RuCoNi (space group Pmm2), (010) slab, 5.3 Å film
functional: r2SCAN
magnetization M: 1.2 Bohr magnetons per atom

La$_2$AgAl$_7$ (space group P-4m2)
functional: PBEsol
mean density of states in a window of roughly ±0.4 eV centred on E$_F$: 0.381 states/eV per atom

Sn$_5$SiN$_8$ (space group R-3m)
functional: PBEsol
empirically estimated Vickers hardness: 16.26 GPa
longitudinal sound speed in the polycrystalline material: 6.874 km s⁻¹
transverse wave speed c$_T$ in a polycrystalline solid: 3.909 km s⁻¹
Debye temperature from elastic constants: 559.7 K

PtCo$_7$Si$_3$Ge (space group Pm)
functional: r2SCAN
lattice constant a: 5.037 Å
b lattice parameter: 3.764 Å
lattice parameter c: 7.108 Å